Calculations on Pd₂Sn(101̄0) in P6̄2m, No. 189 (t_film = 6.4 Å) with r2SCAN+SOC yield a WF of 4.58 eV.
Calculations on Sc₄GeS₃(100) in I4/mmm, No. 139 (t_film = 13.1 Å) with DFT (PBEsol) yield a WF of 3.31 eV.